hydroxylated (101) face of α-cristobalite SiO2 with 4.9 OH nm⁻² present as single silanols, band of the O-H stretch of hydrogen-bonded OH bonded to Si (mixed with the O-H stretch of hydrogen-bonded OH bonded to Hf and Si; one mode per cell) at the reacting site after the step O-HfI3* + H2O → O-HfI2(OH)* + HI (earlier: HfI4 binds at O-H and loses I as HI), 1.6 nm² cell by rev-vdW-DF2 (remark: such values missed their lab check in r2SCAN+rVV10; the product may have lower forms) => harmonic wavenumber 3304 cm-1
amorphous HfO2 surface model (OH coverage = 6.7 nm⁻²), band of the torsion of OH bonded to Hf (mixed with the antisymmetric Hf-O stretch of OH bonded to two Hf; the lower in wavenumber of 2 such; one mode per cell), 1.2 nm² cell by PBEsol (remark: such values missed their lab check in r2SCAN+rVV10; one small patch, and a learned potential made the glass; less sure, as it couples to atoms that were held) => harmonic wavenumber 372 cm-1